First-principles data

When P6/mmm LaZn5(10-10) on P-3m1 MgBr2(0001), fit 2 is calculated with r²SCAN+rVV10 (remark: this method failed a lab check: work of separation), the interface separation energy is 0.261 J/m2.
We ran r²SCAN+rVV10 on P6₃/mmc Co(101̄0) on Cmcm ScSi(010) and found that its interface separation energy is 3.60 J/m2, its minimum distance across the interface d_min is 2.29 Å and its ΔΦ (film relative to the substrate) is 2.17 eV.
We ran r²SCAN+rVV10 on R-3m PdCoO2(0001) on C2/m TaSb2(10-1), fit 4 and found that its interface separation energy is 3.05 J/m2, its minimum distance across the interface d_min is 2.42 Å and its ΔΦ (film relative to the substrate) is -0.163 eV.
When P6/mmm YGa₂(101̄1) on Pnma SrSnO₃(001) is calculated with r²SCAN+rVV10 (remark: this method failed a lab check: work of separation), the interface separation energy is 2.31 J/m2.
We ran r²SCAN+rVV10 on Fm-3m Al(110) on Pnma NdScO3(100) (remark: this method failed a lab check: work of separation) and found that its interface separation energy is 1.72 J/m2.
When Fm3̄m SrO(100) on Pbca HfO₂(001), lattice match 2 is calculated with r²SCAN+rVV10, the interface separation energy is 1.48 J/m2, the minimum distance across the interface d_min is 2.14 Å and the interface dipole is -3.44 eV.
When Fm-3m CaO(100) on F-43m BAs(100) is calculated with r²SCAN+rVV10, the interface separation energy is 1.59 J/m2, the minimum distance across the interface d_min is 1.48 Å and the interface dipole is -3.34 eV.
When Fm3̄m Li₂S(110) on I4̄2d CuInS₂(110) is calculated with r²SCAN+rVV10, the interface separation energy is 1.19 J/m2, the minimum distance across the interface d_min is 2.35 Å and the interface dipole is -1.12 eV.
We ran r²SCAN+rVV10 on I4/m Zr₅Te₄(100) on F4̄3m ZnS(110) (remark: this method failed a lab check: work of separation) and found that its interface separation energy is 0.618 J/m2.
When I4/mmm Bi₂O₂Te(103) on P3̄m1 BaMg₂P₂(0001) is calculated with r²SCAN+rVV10, the interface separation energy is 1.02 J/m2, the minimum distance across the interface d_min is 1.96 Å and the interface dipole is 0.551 eV.
When P4₂/mnm CrO₂(110) on Pmmn CuTe(001), lattice match 2 is calculated with r²SCAN+rVV10, the interface separation energy is 0.497 J/m2, the minimum distance across the interface d_min is 2.72 Å and the ΔΦ (film relative to the substrate) is 1.50 eV.
When Fm3̄m Rh₂P(110) on Fm3̄m NaCl(110), lattice match 3 is calculated with r²SCAN+rVV10 (remark: this method failed a lab check: work of separation), the interface separation energy is 0.653 J/m2.
We ran r²SCAN+rVV10 on P3̄m1 Ag₂F(011̄1) on C2/m Ga₂O₃(100), lattice match 2 (remark: this method failed a lab check: work of separation) and found that its interface separation energy is 1.03 J/m2.
We ran r²SCAN+rVV10 on Fm3̄m Pt(111) on P4/nmm InBi(102) and found that its interface separation energy is 2.31 J/m2, its minimum distance across the interface d_min is 2.66 Å and its ΔΦ (film relative to the substrate) is 1.63 eV.
We ran r²SCAN+rVV10 on Pm3̄m Ti₃AlN(100) on Pm3̄m BaSnO₃(100), lattice match 3 (remark: this method failed a lab check: work of separation) and found that its interface separation energy is 2.86 J/m2.
When F4̄3m GaP(110) on P3̄m1 Ho₂O₂Se(011̄1) is calculated with r²SCAN+rVV10, the interface separation energy is 0.767 J/m2, the minimum distance across the interface d_min is 2.03 Å and the interface dipole is 1.24 eV.
We ran r²SCAN+rVV10 on P4/nmm BaHfN2(001) on P-421m BaS3(100) and found that its interface separation energy is 0.407 J/m2, its minimum distance across the interface d_min is 3.14 Å and its interface dipole is -1.50 eV.
When P6̄m2 WN(0001) on P6₃/mmc Sm(0001) is calculated with r²SCAN+rVV10, the interface separation energy is 5.55 J/m2, the minimum distance across the interface d_min is 2.22 Å and the ΔΦ (film relative to the substrate) is 3.99 eV.
We ran r²SCAN+rVV10 on Fm3̄m NdSb(100) on Fm3̄m CaSe(100) (remark: this method failed a lab check: work of separation) and found that its interface separation energy is 0.471 J/m2.
We ran r²SCAN+rVV10 on Fm-3m Al(100) on P4/nmm AgLaOS(001), fit 4 (remark: this method failed a lab check: work of separation) and found that its interface separation energy is 1.60 J/m2.
We ran r²SCAN+rVV10 on I4₁/amd YVO₄(110) on P6₃mc ZnO(101̄0) and found that its interface separation energy is 0.866 J/m2, its minimum distance across the interface d_min is 1.97 Å and its interface dipole is 0.350 eV.
When P3̄m1 Sb₂Te(0001) on P4₂/mnm SnO₂(101) is calculated with r²SCAN+rVV10 (remark: this method failed a lab check: work of separation), the interface separation energy is 0.631 J/m2.
We ran r²SCAN+rVV10 on Fm-3m RbF(100) on R-3m NaInSe2(10-14) and found that its interface separation energy is 0.411 J/m2, its minimum distance across the interface d_min is 2.28 Å and its interface dipole is -1.68 eV.
We ran r²SCAN+rVV10 on R3̄m Sb(0001) on P2₁/c La₂SiO₅(100) (remark: this method failed a lab check: work of separation) and found that its interface separation energy is 0.379 J/m2.